Relaxed structures from a DFT study of Ni on Ga's site at the P core of the perfect 60° dislocation in GaP (F-43m)

They can include metastable forms and reference structures, such as a clean host or a free molecule. Learned potentials proposed many of the starting structures, and made any amorphous part.

The defect in the dipole's cell (Ga287NiP288, charge +1, net moment 2 μB), relaxed in r2SCAN:
576
Lattice="18.2202 -18.9769 -0.8794 21.7806 18.9769 0.4988 0 0 15.4207" pbc="T T T"
P 23.849 -0.412 -0.211
P 22.122 -3.561 0.014
Ga 17.627 -2.763 -0.003
Ga 24.338 -2.755 0.017
P 20.068 -6.718 0.148
Ga 22.286 -5.929 0.133
P 15.475 -3.596 0.077
Ga 11.212 -2.925 0.112
P 19.851 -16.205 0.189
Ga 15.505 -15.42 0.241
Ga 22.133 -15.401 0.194
P 22.296 -13.032 0.221
Ga 24.567 -12.268 0.246
Ga 17.866 -12.247 0.242
P 17.908 -9.885 0.242
P 24.621 -9.874 0.222
Ga 20.123 -9.084 0.205
P 26.88 -6.647 0.2
Ga 15.645 -5.945 0.198
P 29.167 -3.292 0.183
P 15.653 -13.062 0.297
Ga 26.876 -9.07 0.265
Ga 29.134 -5.756 0.262
Ga 13.535 -9.14 0.354
P 13.49 -6.813 0.353
P 11.332 -9.897 0.475
Ga 31.624 -2.633 0.471
Ga 9.131 -6.075 0.562
P 38.899 -0.419 0.632
P 6.907 -6.75 0.673
P 9.119 -3.747 0.655
P 32.253 -0.311 0.703
Ga 34.565 0.425 0.663
Ga 4.992 -2.743 0.829
P 35.063 2.76 0.801
Ga 33.12 6.766 0.918
P 5.589 -0.42 1.005
Ga 1.176 0.427 1.011
Ga 30.904 3.812 0.962
P 30.895 6.108 1.017
Ga 7.941 0.354 1.072
P 8.5 2.668 1.11
P 28.747 3.006 1.117
Ga 28.68 9.901 1.113
Ga 10.944 3.339 1.243
P 10.884 5.785 1.229
Ga 26.502 6.817 1.194
P 13.134 9.086 1.243
P 26.473 9.146 1.209
P 24.341 5.958 1.309
Ga 13.131 6.662 1.295
P 19.873 9.079 1.333
Ga 15.39 9.877 1.31
Ga 22.089 9.886 1.305
P 22.148 12.249 1.332
P 15.453 12.27 1.313
Ga 24.364 13.068 1.289
P 15.614 2.721 1.433
Ga 24.464 3.606 1.37
P 17.69 5.911 1.37
Ga 19.908 6.712 1.361
Ga 17.724 13.036 1.352
P 17.921 15.405 1.41
P 24.542 15.429 1.366
Ga 20.207 16.215 1.417
P 13.817 -0.508 1.466
P 22.315 2.757 1.462
Ga 17.829 3.54 1.454
Ga 15.978 0.362 1.614
P 20.53 -0.417 1.702
P 27.159 -0.337 1.712
Ga 22.698 0.41 1.678
P 18.76 -3.568 1.945
Ga 20.947 -2.764 1.912
P 25.574 -3.51 1.987
Ga 14.354 -2.773 1.978
Ga 27.829 -2.653 2.039
Ga 29.071 0.873 1.966
Ga 18.785 -15.402 2.125
Ga 21.192 -12.24 2.149
P 21.244 -9.869 2.136
Ga 23.484 -9.085 2.14
P 16.749 -6.735 2.127
P 23.448 -6.704 2.077
Ga 18.939 -5.927 2.068
Ga 25.686 -5.894 2.104
P 12.226 -3.632 2.15
P 16.543 -16.232 2.156
P 18.953 -13.038 2.163
Ga 14.601 -12.247 2.238
P 27.999 -9.915 2.211
Ga 16.812 -9.089 2.173
P 30.268 -6.614 2.22
Ga 12.362 -5.979 2.248
P 14.622 -9.908 2.264
Ga 10.227 -9.137 2.413
Ga 32.558 -5.884 2.356
P 32.717 -3.496 2.405
P 10.202 -6.821 2.466
Ga 35.066 -2.751 2.464
Ga 5.851 -5.961 2.63
P 35.579 -0.416 2.579
Ga 37.867 0.402 2.569
P 5.951 -3.62 2.726
Ga 8.158 -2.943 2.664
Ga 31.363 0.693 2.671
Ga 34.1 3.644 2.747
P 34.176 5.973 2.824
P 2.241 -0.396 2.917
Ga 4.542 0.416 2.943
P 31.898 2.966 2.858
P 8.803 -0.689 3.001
P 5.017 2.757 2.992
Ga 7.362 3.486 3.042
Ga 29.805 6.845 2.965
P 29.777 9.158 3.019
Ga 27.65 3.768 3.066
P 7.467 5.879 3.059
P 27.61 6.08 3.105
Ga 9.753 6.63 3.138
P 12.184 2.624 3.229
P 14.306 5.893 3.248
Ga 23.228 6.741 3.239
P 16.521 9.083 3.247
P 23.188 9.096 3.224
Ga 12.011 9.926 3.151
Ga 25.381 9.916 3.153
P 25.421 12.259 3.198
Ga 12.672 0.262 3.347
P 25.571 2.809 3.303
Ga 14.419 3.505 3.323
P 21.037 5.925 3.293
Ga 16.545 6.701 3.285
Ga 18.761 9.871 3.261
P 18.828 12.242 3.276
Ga 21.068 13.045 3.269
P 21.27 15.408 3.331
Ga 23.517 16.243 3.31
P 18.998 2.752 3.405
Ga 21.185 3.563 3.374
P 17.18 -0.422 3.588
P 23.849 -0.41 3.646
Ga 19.358 0.398 3.585
Ga 25.98 0.484 3.595
Ga 17.612 -2.759 3.845
P 15.458 -3.599 3.918
P 22.121 -3.559 3.868
Ga 24.338 -2.753 3.872
P 19.858 -16.207 4.041
Ga 22.144 -15.41 4.044
P 20.068 -6.716 4.003
Ga 15.634 -5.944 4.049
Ga 22.285 -5.927 3.988
P 29.167 -3.293 4.037
Ga 15.504 -15.42 4.094
P 15.654 -13.063 4.149
P 22.301 -13.038 4.074
Ga 24.573 -12.277 4.101
Ga 17.865 -12.244 4.095
P 17.908 -9.882 4.096
P 24.623 -9.88 4.077
Ga 20.123 -9.082 4.059
Ga 26.878 -9.074 4.121
P 26.881 -6.65 4.055
Ga 29.134 -5.758 4.117
P 10.706 -0.655 4.121
Ga 13.52 -9.103 4.185
P 13.46 -6.766 4.165
Ga 11.2 -2.929 4.165
P 11.325 -9.881 4.319
Ga 31.623 -2.634 4.325
Ga 9.106 -6.118 4.429
P 6.887 -6.777 4.536
P 9.109 -3.826 4.546
P 38.913 -0.42 4.482
Ga 34.56 0.426 4.515
P 32.249 -0.311 4.556
Ga 4.997 -2.745 4.685
P 35.062 2.759 4.654
Ga 30.905 3.816 4.815
Ga 33.118 6.779 4.767
P 5.554 -0.427 4.883
Ga 7.898 0.325 4.919
Ga 1.199 0.423 4.853
P 30.895 6.114 4.869
P 8.501 2.646 4.976
P 28.748 3.009 4.971
Ga 26.497 6.81 5.049
Ga 28.668 9.885 4.97
Ga 10.926 3.33 5.115
P 10.885 5.779 5.088
P 13.135 9.088 5.1
P 26.463 9.136 5.065
Ga 24.368 13.069 5.143
Ga 24.46 3.603 5.225
P 17.695 5.919 5.226
P 24.336 5.953 5.163
Ga 13.131 6.664 5.153
Ga 19.913 6.716 5.217
P 19.876 9.082 5.188
Ga 15.391 9.879 5.166
Ga 22.092 9.888 5.16
P 15.454 12.272 5.168
P 22.152 12.25 5.186
Ga 17.726 13.037 5.207
P 24.548 15.427 5.22
P 15.625 2.733 5.292
P 22.311 2.755 5.317
Ga 17.839 3.549 5.311
P 17.924 15.406 5.265
Ga 20.212 16.215 5.269
P 13.867 -0.498 5.413
Ga 16.021 0.378 5.482
Ga 22.687 0.408 5.532
P 20.515 -0.417 5.554
P 27.16 -0.335 5.567
P 18.752 -3.567 5.793
P 25.575 -3.509 5.841
Ga 14.357 -2.803 5.835
Ga 20.941 -2.764 5.764
Ga 29.071 0.875 5.822
P 23.449 -6.703 5.93
Ga 18.934 -5.926 5.919
Ga 27.83 -2.653 5.894
P 16.542 -16.234 6.006
Ga 18.784 -15.401 5.972
P 18.952 -13.037 6.014
Ga 21.191 -12.238 5.997
P 21.243 -9.868 5.987
Ga 16.808 -9.088 6.025
Ga 23.483 -9.084 5.991
P 16.742 -6.734 5.977
Ga 25.686 -5.894 5.958
Ga 14.597 -12.239 6.082
P 14.613 -9.897 6.096
P 27.999 -9.919 6.068
P 30.267 -6.615 6.075
Ga 12.375 -6.042 6.124
P 12.266 -3.724 6.076
Ga 32.557 -5.885 6.211
Ga 10.225 -9.155 6.274
P 10.201 -6.848 6.328
P 32.715 -3.496 6.259
Ga 35.063 -2.752 6.315
P 35.576 -0.416 6.429
Ga 37.863 0.402 6.411
Ga 5.845 -5.966 6.489
Ga 8.152 -2.96 6.524
Ga 31.364 0.694 6.526
P 5.943 -3.625 6.59
Ga 34.1 3.647 6.598
P 31.899 2.967 6.711
P 34.174 5.976 6.672
P 2.228 -0.396 6.782
Ga 4.523 0.416 6.808
Ga 29.802 6.837 6.821
P 8.793 -0.699 6.899
P 5.013 2.754 6.851
Ga 7.363 3.474 6.899
Ga 27.648 3.763 6.92
P 7.468 5.87 6.919
P 29.773 9.147 6.874
P 27.607 6.075 6.96
Ga 9.753 6.624 6.995
Ga 12.01 9.925 7.008
Ga 25.378 9.912 7.009
P 12.175 2.616 7.093
P 14.304 5.889 7.105
P 21.036 5.924 7.15
Ga 16.544 6.699 7.141
Ga 23.227 6.739 7.096
P 16.52 9.081 7.102
P 23.185 9.094 7.08
Ga 18.761 9.87 7.116
P 18.828 12.241 7.131
P 25.416 12.255 7.056
Ga 21.069 13.044 7.123
Ga 12.634 0.26 7.246
P 25.569 2.806 7.157
Ga 14.415 3.501 7.182
Ga 21.185 3.562 7.232
P 21.27 15.407 7.186
Ga 23.519 16.242 7.164
P 18.997 2.751 7.264
Ga 25.977 0.482 7.448
P 17.18 -0.422 7.462
P 23.845 -0.412 7.499
Ga 19.36 0.398 7.45
P 22.119 -3.56 7.72
Ga 17.622 -2.763 7.703
Ga 24.336 -2.754 7.725
Ga 22.284 -5.928 7.841
P 15.47 -3.598 7.782
P 19.848 -16.204 7.892
Ga 15.505 -15.419 7.944
Ga 22.13 -15.397 7.891
P 22.295 -13.029 7.925
Ga 17.865 -12.246 7.948
P 17.905 -9.884 7.948
P 24.621 -9.874 7.929
Ga 20.121 -9.084 7.911
P 20.066 -6.717 7.854
P 26.881 -6.648 7.909
Ga 15.639 -5.95 7.908
P 29.168 -3.293 7.892
P 15.652 -13.061 7.996
Ga 24.567 -12.269 7.95
Ga 13.532 -9.141 8.043
Ga 26.877 -9.072 7.974
P 13.481 -6.816 8.027
Ga 29.134 -5.757 7.973
Ga 11.198 -2.962 8.026
P 10.693 -0.692 8.026
P 11.33 -9.9 8.176
Ga 31.624 -2.633 8.18
Ga 9.105 -6.137 8.286
P 38.887 -0.419 8.332
P 6.884 -6.787 8.391
P 9.104 -3.845 8.409
P 32.252 -0.31 8.411
Ga 34.565 0.426 8.369
Ga 4.987 -2.748 8.543
P 35.062 2.761 8.506
Ga 33.119 6.764 8.623
Ga 1.158 0.429 8.697
Ga 30.905 3.81 8.67
P 30.894 6.106 8.724
P 5.536 -0.429 8.755
Ga 7.892 0.311 8.81
P 8.492 2.635 8.848
P 28.747 3.003 8.825
Ga 28.666 9.875 8.824
P 10.883 5.767 8.949
Ga 26.495 6.805 8.905
P 26.46 9.13 8.921
Ga 10.917 3.311 8.986
P 24.334 5.95 9.019
Ga 13.127 6.658 9.011
P 13.133 9.083 8.956
P 19.872 9.078 9.044
Ga 15.389 9.876 9.022
Ga 22.088 9.884 9.015
P 22.147 12.247 9.042
P 15.451 12.269 9.023
Ga 24.362 13.065 8.999
Ga 24.46 3.6 9.08
P 17.69 5.913 9.083
Ga 19.909 6.711 9.073
Ga 17.722 13.035 9.061
P 17.917 15.404 9.117
P 24.54 15.423 9.078
Ga 20.201 16.214 9.119
P 15.615 2.724 9.152
P 22.311 2.753 9.173
Ga 17.833 3.542 9.169
P 13.829 -0.507 9.33
P 20.519 -0.419 9.414
P 27.159 -0.338 9.42
Ga 16 0.366 9.354
Ga 22.69 0.407 9.388
P 18.762 -3.569 9.649
Ga 20.948 -2.765 9.62
P 25.573 -3.51 9.695
Ga 14.372 -2.808 9.704
Ga 27.829 -2.654 9.748
Ga 29.072 0.87 9.673
Ga 18.782 -15.402 9.829
P 21.241 -9.868 9.843
Ga 23.481 -9.084 9.846
P 16.748 -6.737 9.835
P 23.447 -6.703 9.784
Ga 18.939 -5.929 9.775
Ga 25.685 -5.894 9.812
P 16.539 -16.23 9.862
P 18.95 -13.038 9.87
Ga 14.602 -12.255 9.94
Ga 21.189 -12.239 9.854
P 27.996 -9.916 9.921
Ga 16.812 -9.093 9.881
P 30.267 -6.616 9.93
P 12.296 -3.783 9.899
P 14.623 -9.919 9.956
Ga 12.386 -6.099 9.971
Ga 10.226 -9.178 10.128
Ga 32.557 -5.885 10.066
P 32.716 -3.496 10.115
P 10.202 -6.872 10.181
Ga 35.064 -2.751 10.173
Ga 5.842 -5.977 10.342
P 35.576 -0.415 10.287
Ga 37.863 0.404 10.275
P 5.937 -3.634 10.445
Ga 8.152 -2.996 10.389
Ga 31.364 0.691 10.381
Ga 34.1 3.642 10.455
P 34.175 5.97 10.531
P 2.173 -0.394 10.621
Ga 4.435 0.439 10.623
P 31.898 2.964 10.567
P 4.991 2.765 10.696
Ga 7.339 3.497 10.747
Ga 29.801 6.828 10.675
P 29.771 9.136 10.728
Ga 27.648 3.758 10.775
P 7.457 5.886 10.767
P 27.606 6.069 10.815
Ga 9.747 6.628 10.848
P 8.755 -0.728 10.857
P 23.182 9.091 10.935
Ga 12.008 9.924 10.863
Ga 25.375 9.908 10.864
P 25.411 12.251 10.911
P 12.157 2.6 10.983
P 25.569 2.803 11.013
Ga 14.41 3.491 11.048
P 14.296 5.881 10.963
P 21.034 5.921 11.005
Ga 16.538 6.692 10.998
Ga 23.225 6.736 10.951
P 16.516 9.076 10.958
Ga 18.756 9.865 10.972
P 18.821 12.237 10.986
Ga 21.06 13.04 10.977
P 21.252 15.404 11.038
Ga 23.492 16.24 11.01
P 18.996 2.749 11.12
Ga 21.184 3.56 11.087
P 17.179 -0.426 11.324
Ga 12.758 0.292 11.264
Ga 19.359 0.397 11.307
Ga 25.98 0.48 11.303
P 23.849 -0.413 11.353
P 15.485 -3.6 11.64
P 22.122 -3.562 11.577
Ga 17.634 -2.763 11.558
Ga 24.338 -2.756 11.581
P 20.068 -6.719 11.712
Ga 22.286 -5.93 11.697
P 29.167 -3.292 11.747
P 19.847 -16.205 11.752
Ga 15.505 -15.42 11.805
Ga 22.129 -15.401 11.752
P 22.294 -13.031 11.783
Ga 24.565 -12.267 11.809
Ga 17.865 -12.247 11.805
P 17.906 -9.885 11.806
P 24.62 -9.873 11.785
Ga 20.122 -9.085 11.769
Ga 26.876 -9.07 11.829
P 26.88 -6.647 11.764
Ga 15.645 -5.954 11.766
Ga 29.134 -5.757 11.827
P 15.652 -13.062 11.859
Ga 13.539 -9.16 11.899
P 13.495 -6.839 11.881
Ga 11.241 -3.174 11.863
P 10.764 -0.87 11.881
P 11.331 -9.902 12.037
Ga 31.624 -2.633 12.036
Ga 9.102 -6.184 12.142
P 6.875 -6.803 12.245
P 38.894 -0.419 12.197
Ga 34.563 0.425 12.227
P 9.096 -3.893 12.264
P 32.25 -0.311 12.268
Ga 4.951 -2.75 12.376
P 35.062 2.759 12.365
Ga 30.905 3.809 12.526
Ga 33.119 6.762 12.481
P 5.417 -0.408 12.555
Ga 1.17 0.428 12.572
Ga 7.668 0.374 12.611
P 30.894 6.105 12.582
P 8.445 2.646 12.68
P 28.747 3.005 12.683
Ga 28.662 9.86 12.678
P 10.869 5.774 12.8
Ga 26.494 6.8 12.759
P 13.13 9.079 12.811
P 26.455 9.124 12.776
Ga 10.913 3.325 12.883
Ga 24.46 3.598 12.935
P 17.69 5.912 12.938
P 24.333 5.947 12.874
Ga 13.121 6.652 12.871
Ga 19.908 6.711 12.929
P 19.871 9.077 12.899
Ga 15.386 9.873 12.878
Ga 22.086 9.883 12.871
P 22.141 12.245 12.896
P 15.45 12.267 12.879
Ga 17.722 13.034 12.918
Ga 24.354 13.063 12.851
P 24.514 15.423 12.924
P 15.618 2.723 13.011
P 22.311 2.752 13.028
Ga 17.832 3.542 13.025
P 17.918 15.404 12.976
Ga 20.203 16.214 12.98
Ga 16.009 0.368 13.223
Ga 22.694 0.406 13.241
P 13.83 -0.453 13.309
P 20.525 -0.42 13.266
P 27.16 -0.337 13.277
P 18.762 -3.57 13.509
Ga 14.394 -2.77 13.547
Ga 20.949 -2.767 13.478
Ga 29.071 0.872 13.532
P 23.448 -6.703 13.642
Ga 18.941 -5.929 13.632
P 25.574 -3.51 13.552
Ga 27.829 -2.654 13.604
P 16.541 -16.232 13.721
Ga 18.783 -15.402 13.689
P 18.951 -13.038 13.727
Ga 21.19 -12.239 13.712
P 21.242 -9.869 13.7
Ga 16.812 -9.094 13.739
Ga 23.482 -9.084 13.704
P 16.75 -6.74 13.694
Ga 25.685 -5.894 13.668
Ga 14.601 -12.249 13.803
P 14.62 -9.91 13.827
P 27.996 -9.911 13.777
P 30.267 -6.614 13.785
Ga 12.412 -6.146 13.837
P 12.364 -3.839 13.751
Ga 32.557 -5.885 13.921
Ga 10.227 -9.174 13.991
P 10.212 -6.866 14.045
P 32.716 -3.496 13.971
Ga 35.064 -2.752 14.03
P 35.576 -0.416 14.144
Ga 37.863 0.403 14.134
Ga 5.828 -5.989 14.19
Ga 8.072 -2.998 14.191
P 10.72 -0.725 14.194
Ga 31.364 0.692 14.239
P 5.882 -3.649 14.279
Ga 34.101 3.642 14.313
P 31.899 2.965 14.425
P 34.176 5.971 14.39
P 8.57 -0.687 14.471
P 2.207 -0.395 14.497
Ga 4.489 0.432 14.531
Ga 29.802 6.832 14.533
P 4.997 2.766 14.562
Ga 7.34 3.497 14.602
Ga 27.648 3.762 14.632
P 7.459 5.887 14.626
P 29.772 9.142 14.586
P 27.606 6.073 14.671
Ga 9.747 6.636 14.703
Ga 12.009 9.927 14.717
Ga 25.373 9.904 14.719
P 12.138 2.496 14.801
P 14.288 5.856 14.814
Ga 23.226 6.736 14.806
P 16.513 9.069 14.813
P 23.181 9.09 14.791
Ga 18.754 9.862 14.827
P 18.822 12.236 14.842
P 25.401 12.245 14.763
Ga 21.063 13.041 14.835
P 25.57 2.806 14.868
Ga 14.362 3.444 14.896
Ga 21.187 3.562 14.942
P 21.036 5.922 14.86
Ga 16.528 6.681 14.852
P 21.261 15.405 14.898
Ga 23.505 16.241 14.877
P 19 2.75 14.973
Ni 12.545 0.245 15.062
P 17.203 -0.424 15.174
Ga 19.374 0.399 15.16
Ga 25.98 0.481 15.159
